compound; space group; case; method; remark; result
Sc5NO5(100) surface; C2/m; 9.4 Å thick; GGA-PBEsol; -; work function 2.2 eV
PdLa2Ge2; C2/m; Ni_{Pd} defect, 1/6 substitution; r²SCAN; -; substitution energy 0.9 eV
Zr5Sc4; I4/mmm; Mo_{Zr} defect (next to 4 Sc and 8 Zr), 1/15 substitution; r²SCAN; -; "lattice constant a 9.728 Å; lattice constant c 4.451 Å; mean distance from the doped site to its 12 nearest neighbours 3.099 Å; change in volume per atom -1.772 %"
MnTe2S6; C2/m; -; rVV10; -; lowest optical phonon at the zone centre (negative if imaginary) 52.05 cm⁻¹
In2SbAsSn2S2; Pm; -; GGA-PBEsol; -; "density of states within about 0.4 eV of the Fermi level 0.124 states/eV per atom; energy of mixing from InSbSnS and InAsSnS in the R3m structure 2.152 meV/atom"
CoIr2Ge4; -; (110)-oriented film, approximately 10 Å thick, indexed in the ordered unit cell, with Al on the outermost Ge sites; GGA-PBEsol; -; density of states within about 0.2 eV of the Fermi level 0.611 states/eV per atom
TeSe(001) surface; P2_12_12_1; 5.6 Å thick; GGA-PBEsol; -; electron affinity 3.6 eV
ZnHg3Te4(100) surface; I-42m; 16.0 Å thick; r²SCAN; -; surface energy 0.4 J/m2
La5GaAl2; I4/mcm; neutral Ga vacancy, 32-atom cell, from the pure elements; r²SCAN; -; defect formation energy 1.9 eV
SmRhO3; Pnma; (001) surface, 5.3 Å film; HSE; -; largest spin moment on one atom 4.907 μB
Au3LaSr; Cmcm; -; GGA-PBEsol; -; elastic Debye temperature 159.1 K
InSrClBr2; P2_1/m; -; HSE; doubtful; hole mass (harmonic mean over directions) 4.695 m_e